Calculated properties

crystal  symmetry  method  remark  result
PtBaF  R-3m  GGA-PBEsol  -  hole mass (harmonic mean over directions) 3.658 m_e; shear modulus (Hill average) 29.06 GPa; Young's modulus (Hill average) 77.64 GPa; elastic constant C11 146.8 GPa; elastic constant C12 88.22 GPa
ScYRb2S4  P-3m1  LDA (VWN)  -  hole mass (harmonic mean over directions) 0.619 m_e
CdCaCs2Sb2  P-4m2  GGA-PBEsol  -  hole mass (harmonic mean over directions) 0.582 m_e; shear modulus (Hill average) 10.83 GPa; Young's modulus (Hill average) 27.40 GPa; elastic constant C11 40.84 GPa; elastic constant C12 9.65 GPa
SnHg2ZnS4  I-42m  GGA-PBEsol  -  hole mass (harmonic mean over directions) 0.593 m_e
BiSbTe2I2  Pm  vdW-DF3-opt2  -  hole mass (harmonic mean over directions) 0.594 m_e
Al2AgLiTe2Se2  C2  r²SCAN  doubtful  hole mass (harmonic mean over directions) 0.639 m_e
SnAlNaTe3Se  P1  AM05  -  hole mass (harmonic mean over directions) 1.094 m_e; energy of mixing from NaAlSnSe4 and NaAlSnTe4 in the I-4 structure 1.218 meV/atom
InScGe2O7  C2  optB88-vdW  -  hole mass (harmonic mean over directions) 1.812 m_e
V2SrBaO7  C2  vdW-DF-C09  -  hole mass (harmonic mean over directions) 2.801 m_e
PbThNa2SeS3  Pm  r²SCAN  -  hole mass (harmonic mean over directions) 0.849 m_e
ZnMgLi2H6  R3  r²SCAN  -  hole mass (harmonic mean over directions) 1.970 m_e; highest zone-centre vibration of the computed cell 1471 cm⁻¹
AlSc4AgSe8  P-42m  r²SCAN+SOC  -  hole mass (harmonic mean over directions) 1.219 m_e
ZnOsNa2C6N6  Fm-3m  r²SCAN  -  hole mass (harmonic mean over directions) 1.549 m_e; median energy of the optical transitions 7.869 eV
CdAg2SiS2Se2  Fmm2  LAK  -  hole mass (harmonic mean over directions) 0.790 m_e
AlGaZnSe3Te  P1  r²SCAN  -  hole mass (harmonic mean over directions) 0.370 m_e
CdCa2I6  C2/m  LDA  -  hole mass (harmonic mean over directions) 0.559 m_e; shear modulus (Hill average) 8.79 GPa; Young's modulus (Hill average) 22.49 GPa; Poisson's ratio (Hill average) 0.279
BaKP  F-43m  r²SCAN  doubtful  hole mass (harmonic mean over directions) 1.333 m_e
Cs3RbAu2HCl  Pm  r²SCAN  doubtful  hole mass (harmonic mean over directions) 1.181 m_e
SrKAs  F-43m  WC  -  hole mass (harmonic mean over directions) 1.245 m_e
YSi2TaO8  I-4  r²SCAN-L  -  hole mass (harmonic mean over directions) 1.663 m_e
ZnCd2Mg2S5  Imm2  HLE17  -  hole mass (harmonic mean over directions) 0.778 m_e
TaCuAg2Te4  P-42m  r²SCAN  -  hole mass (harmonic mean over directions) 0.611 m_e
SrSnS2  Cm  GGA-PBEsol  doubtful: the gap is so narrow that the bands may be inverted  hole mass (harmonic mean over directions) 0.106 m_e
InTlRb2Br4  P2/m  GGA-PBEsol  doubtful  hole mass (harmonic mean over directions) 1.888 m_e